First-principles data

Co0.68Ga0.2Zr0.12 metallic glass was studied in DFT (r2SCAN) (remark: a learned potential made the glass), where its mass density (ρ) equals 8.34 g cm⁻³.
Within r2SCAN+rVV10, a-Ge0.26Si0.39Te0.35 (remark: a learned potential made the glass) is found to have a mass density (ρ) of 4.415 g cm⁻³, a Young's modulus E of 43.123 GPa, an average number of nearest neighbors per atom of 3.297, an average bond distance of 2.496 Å and an energy of formation ΔEf of 0.109 eV per atom.